First-principles data

We ran r2SCAN on cubic Pt2TiMg3 [Fd-3m] and found that its heat of formation is -0.78 eV atom⁻¹.